Computed values

Q: What does HSEsol give for GeZrO3 (Amm2) (keeping the GeSnO3 lattice)?
A: The theoretical smallest direct gap is 4.118 eV.